Crystal; System; Theory; Remark; Mean silicon-nitrogen bond length to the surface before the kick [Å]; net atomic charge from Bader analysis of the Si atom about to be kicked [e]; Mean Bader charge on the bonded N neighbors before the kick [e]
rearranged amorphous Si₃N₄ with F and NH; recoil ejection of Si from the surface, kick along the outward normal to the Si atom, which has 4 Si-N bonds to the surface and lies 1.73 Å below the highest atom, 1.16 nm² cell at 0 K; r2SCAN; a learned potential made the glass; 1.73; 3.04; -2.21